First-principles data

Compound  Symmetry  Case  Method  Remark  Result
Pb2MgSSe2  Imm2  +0.75% uniaxial deformation along [100]  HSE06  -  theoretical VBM–CBM gap 1.06 eV
Rb2In2PbSn  P4mm  shear strain of +3.6% between the [001] and [110] directions  OFR2  -  strain energy per atom 1.151 meV atom⁻¹; shear stress τ 0.272 GPa
Ca2GeTe3  P-3m1  -  LDA  doubtful  hole effective mass (harmonic mean over directions) 0.986 m_0
Ga5Al3TeSe7  P3m1  biaxially strained by -1.5% in the (0001) plane  rVV10  without LO-TO splitting  maximum zone-center phonon frequency (no LO-TO splitting) 440 cm⁻¹
Zr3V2Zn  P4/mmm  -  PBEsol+DMFT  not the ground state  theoretical VBM–CBM gap 0.00 eV
In6GaP3As4  R3m  -  r2SCAN  -  lattice parameter a 4.213 Å; lattice parameter c 72.35 Å; mass density 5.156 g/cc; mean NN distance 2.550 Å
AgHg2AlTe4  I-42m  at 1.5 GPa  HSEsol  -  theoretical minimum vertical band gap 1.058 eV
CsTlZrF6  P312  -  r2SCAN  without LO-TO splitting  maximum zone-center phonon frequency (no LO-TO splitting) 563 cm⁻¹
YPd2In  P63/mmc  under an applied pressure of 9 GPa  HSE06  -  theoretical VBM–CBM gap 0.00 eV
Al2BNP2  Cm  using the Ga2BNP2 cell parameters  PBEsol  -  lowest ω_opt(Γ) (< 0 if imaginary) 162.8 cm⁻¹
GaAlNP  Cc  -  PET-OMat-S (machine-learned potential)  -  G_VRH 68.43 GPa; VRH Young's modulus 171.4 GPa; ν_VRH 0.252; Vickers hardness HV from an empirical formula 10.33 GPa; longitudinal sound velocity vl (polycrystalline) 7.331 km s⁻¹; transverse elastic wave velocity in the polycrystal 4.220 km s⁻¹
ordered PbS0.6Se0.4  R-3m  -3% uniaxial deformation along [0001]  r2SCAN  -  average strain perpendicular to the loading direction 1.046 %